crystal & system & method & remark & result \\
\hline
silicon vacancy near the interface between SiO$_2$ and Si$_{0.75}$Ge$_{0.25}$(110) strained to the Si lattice & 2.6 Å from interface 2 on the Si$_{0.75}$Ge$_{0.25}$ side, at a site with 2 Ge and 2 Si nearest neighbours & HSE06 hybrid DFT & one site in one model & net spin polarization N↑ − N↓ in charge state 0 0.00 μB; R$_{min}$(Ge-Ge) across the vacancy (charge 0) 3.07 Å \\
C on Ga's site with added H near the interface of Si3N4 on the polar faces of GaN & at a depth of 0.5 Å in GaN, measured from interface 1 between its Ga face (0001) and Si$_3$N$_4$ & HSE06 hybrid DFT & one site in one model & net spin polarization N↑ − N↓ in charge state +2 0.00 μB \\
O vacancy with added H near the interface of amorphous SiO$_2$ on β-Ga$_2$O$_3$($\bar{2}$01) & 1.0 Å into β-Ga$_2$O$_3$ from interface 1 & HSE06 hybrid DFT & one site in one model; the passivant doesn't stay bonded at the defect; its depth differs with its charge & net spin polarization N↑ − N↓ in charge state +3 0.00 μB; d$_{min}$ of the H atom (bond to O, q = +3) 0.968 Å; IAO charge of the H atom, charge state +3 0.44 e \\
La-on-Si substitutional defect near the amorphous La$_2$O$_3$/amorphous SiO$_2$ heterointerface & 4-coordinated site (all O) in amorphous SiO$_2$, 3.0 Å away from interface 1 & HSE06 hybrid DFT & one site in one model & net spin polarization N↑ − N↓ in charge state -1 0.00 μB; d$_{min}$ of the La atom (bond to O, q = -1) 2.197 Å; IAO charge of the La atom, charge state -1 1.33 e \\
an O vacancy with added S near the interface of amorphous SiO2 on amorphous InGaZnO4 & 5.6 Å into the amorphous SiO2 from interface 1 & HSE06 hybrid DFT & one site in one model & net spin polarization N↑ − N↓ in charge state 0 0.00 μB; d$_{min}$ of the S atom (bond to Si, q = 0) 2.079 Å; IAO charge of the S atom, charge state 0 -0.44 e \\
an O vacancy near the interface of HfO2 on GaAs(110) & 4.2 Å into the amorphous HfO2 from interface 1, the upper (110) face of GaAs against HfO2, at a site bonded to 4 Hf & HSE06 hybrid DFT & one site in one model & net spin polarization N↑ − N↓ in charge state +1 1 μB; R$_{min}$(Hf-Hf) across the vacancy (charge +1) 3.43 Å; maximum Hirshfeld spin moment on a single atom (Hf), charge state +1 0.35 μB \\
interstitial O near the HfO$_2$/Si(001) interface & 6.5 Å into the amorphous HfO2 from interface 1, the upper (001) face of Si against HfO2, bonded to 3 Hf + 1 O at charge 0, bonded to 3 Hf at charge -2 & HSE06 hybrid DFT & one site in one model; its depth differs with its charge & net spin polarization N↑ − N↓ in charge state -2 0.00 μB; d$_{min}$ of the O atom (bond to Hf, q = -2) 1.934 Å; IAO charge of the O atom, charge state -2 -0.72 e \\
one F atom on suspended 1H-WSe$_2$ monolayer with a closest-spaced top–bottom pair of Se vacancies & at the top of the permeation barrier & r²SCAN+rVV10 & bonds of the sheet break open & magnetic moment from the integrated net spin density 1 μB \\
carbon interstitial near the interface of nitrided SiO$_2$ on polar 4H-SiC surfaces & 5.4 Å into the 4H-SiC from interface 2, the C face, (000-1), of 4H-SiC against nitrided SiO2, bonded to 1 C + 2 Si at charge +2, bonded to 4 Si at charge -2 & HSE06 hybrid DFT & one site in one model & net spin polarization N↑ − N↓ in charge state +2 0.00 μB; nearest-neighbour distance of the C atom (C–C), q = +2 1.252 Å; IAO charge of the C atom, charge state +2 -0.29 e \\
an O vacancy with added F near the interface of Al2O3 on Al0.25Ga0.75N(0001) & 1.1 Å into the amorphous Al2O3 from interface 2, the N face, (000-1), of Al0.25Ga0.75N against Al2O3 & HSE06 hybrid DFT & one site in one model & net spin polarization N↑ − N↓ in charge state +1 0.00 μB; d$_{min}$ of the F atom (bond to Al, q = +1) 1.767 Å; IAO charge of the F atom, charge state +1 -0.47 e \\
Mn_Mo–H_ad defect pair in a free-standing trigonal-prismatic (2H) MoTe$_2$ monolayer & - & HSE06 hybrid DFT & the same atoms are lower as another defect; may be a broken-symmetry spin state; such sites, shapes and spins missed their lab check & net spin magnetic moment (q = +1) 1 μB; net spin magnetic moment (q = 0) 2 μB; net spin magnetic moment (q = -1) 3 μB; net spin magnetic moment (q = -2) 4 μB \\
Ge on Si's site near the interface of SiO2 on Si0.5Ge0.5(001) strained to Si & 4-coordinated site (all O) in amorphous SiO$_2$, 1.2 Å away from interface 1 & HSE06 hybrid DFT & one site in one model & net spin polarization N↑ − N↓ in charge state 0 0.00 μB; d$_{min}$ of the Ge atom (bond to O, q = 0) 1.721 Å; IAO charge of the Ge atom, charge state 0 1.70 e \\
P_Si at the N_2O≡Si• dangling-bond site near the Si$_2$N$_2$O/Si(001) interface & 3.5 Å into the a-Si$_2$N$_2$O from interface 1 & HSE06 hybrid DFT & one site in one model & net spin polarization N↑ − N↓ in charge state 0 0.00 μB; d$_{min}$ of the P atom (bond to O, q = 0) 1.616 Å; IAO charge of the P atom, charge state 0 1.10 e \\
Cl/1H-MoS$_2$ (one Cl atom, free-standing monolayer, one top-side V_S) & resting site of an atom coming from above & rev-vdW-DF2 on r²SCAN+rVV10 geometries & - & magnetic moment from the integrated net spin density 1 μB \\
a-SiOₓ, x = 1.75, with a single Ni interstitial & charge state 0, averaged over cells & r2SCAN meta-GGA & the glass is a bond-switching model & total magnetic moment at the transition state of migration 0.0 μB; Ni nearest-neighbor distance at the top of the migration barrier 1.91 Å; host strain energy at the saddle point of the hop 1.59 eV \\
interstitial hydrogen near the interface between amorphous SiO$_2$ and monolayer MoS$_2$ & 0.4 Å into monolayer MoS$_2$ from interface 2, bonded to 1 O in charge state +1 and to 1 S in charge state -1 & HSE06+D3(BJ) & one site in one model; its depth differs with its charge & net spin polarization N↑ − N↓ in charge state +1 0.00 μB; d$_{min}$ of the H atom (bond to O, q = +1) 0.995 Å; IAO charge of the H atom, charge state +1 0.43 e \\
one bromine atom on suspended defect-free monolayer 1H-MoS$_2$ & in its as-landed position & rev-vdW-DF2 on r²SCAN+rVV10 geometries & - & magnetic moment from the integrated net spin density 1 μB \\
interstitial H near the interface of amorphous Al2O3 on ZnO(11-20) & 4.2 Å into the amorphous Al2O3 from interface 2, bonded to 1 O at charge +1, bonded to 1 Al at charge -1 & HSE06 hybrid DFT & one site in one model & net spin polarization N↑ − N↓ in charge state -1 0.00 μB; d$_{min}$ of the H atom (bond to Al, q = -1) 1.612 Å; IAO charge of the H atom, charge state -1 -0.26 e \\
Sb on Si's site near the interface of pseudomorphic Si0.75Ge0.25 on Si(001) & 2.1 Å deep in Si$_{0.75}$Ge$_{0.25}$, measured from interface 1, 4-fold coordinated by Si & HSE06 hybrid DFT & one site in one model & net spin polarization N↑ − N↓ in charge state +1 0.00 μB; d$_{min}$ of the Sb atom (bond to Si, q = +1) 2.555 Å; IAO charge of the Sb atom, charge state +1 0.30 e \\
vacant As site close to the coherent, pseudomorphic In$_{0.5}$Al$_{0.5}$As/In$_{0.5}$Ga$_{0.5}$As(001) interface & 6.6 Å from interface 1 on the In$_{0.5}$Ga$_{0.5}$As side, at a site with 2 Ga and 2 In nearest neighbours & HSE06 hybrid DFT & one site in one model & net spin polarization N↑ − N↓ in charge state +1 0.00 μB; R$_{min}$(In-In) across the vacancy (charge +1) 3.05 Å \\
germanium vacancy close to the Ge(001)/HfO$_2$ interface & in Ge, d = 4.7 Å from interface 1 (top Ge(001) face/HfO$_2$), site CN = 4 (Ge) & HSE06 hybrid DFT & one site in one model & net spin polarization N↑ − N↓ in charge state -2 0.00 μB; R$_{min}$(Ge-Ge) across the vacancy (charge -2) 3.08 Å \\
O interstitial near the amorphous HfO$_2$/amorphous InGaZnO$_4$ interface & 6.1 Å into the amorphous InGaZnO4 from interface 1, bonded to 1 In + 1 O + 1 Zn at charge 0, bonded to 3 Ga + 1 In at charge -2 & HSE06 hybrid DFT & one site in one model & net spin polarization N↑ − N↓ in charge state -1 1 μB; d$_{min}$ of the O atom (bond to Ga, q = -1) 1.908 Å; IAO charge of the O atom, charge state -1 -0.54 e; maximum Hirshfeld spin moment on a single atom (O), charge state -1 0.68 μB \\
interstitial O near the interface of amorphous HfO2 on amorphous InGa3Zn2O8 & 0.3 Å into the amorphous InGa3Zn2O8 from interface 1, bonded to 1 O + 2 Zn at charge +1, bonded to 2 Hf + 2 Zn at charge -2 & HSE06 hybrid DFT & one site in one model & net spin polarization N↑ − N↓ in charge state +1 1 μB; nearest-neighbour distance of the O atom (O–O), q = +1 1.295 Å; IAO charge of the O atom, charge state +1 -0.32 e; maximum Hirshfeld spin moment on a single atom (O), charge state +1 0.48 μB \\
an O vacancy with 2 N in place of 2 O beside it near the interface of Al2O3 on cation-terminated In0.5Ga0.5As(001) & 0.1 Å into the In0.5Ga0.5As from interface 1, the upper cation-terminated (001) face of In0.5Ga0.5As against Al2O3 & HSE06 hybrid DFT & one site in one model & net spin polarization N↑ − N↓ in charge state -1 1 μB; maximum Hirshfeld spin moment on a single atom (N), charge state -1 0.66 μB \\